DFT results

Task: estimate the revTPSS result for ordered Zr0.25Ti0.75B2 (space group #191).
Answer: density of states within about 0.4 eV of the Fermi level 0.122 states/eV per atom

Q: What does PBE+D3 give for the MgO3Zn2 (0 1 0) surface (space group #44) (19.6 Å thin film) (remark: doubtful: it includes the strain energy of another functional's geometry)?
A: The surface energy is 1.19 J/m².

Task: estimate the PBE result for Hf incorporated on the Sc sublattice (HfSc) in NaO2Sc (space group #166) (biaxial ε∥ = +4.5% on (0001), 25% Hf).
Answer: theoretical widest gap near the Fermi level 4.141 eV and theoretical gap between filled and empty levels 0.000 eV

Measurements on bulk SnO (P4/nmm) find a smallest direct gap of 2.27 eV.
Q: What does LDA give for a sheet of alpha-SnO (space group P4/nmm) (2 layers)?
A: The theoretical smallest direct gap is 2.045 eV.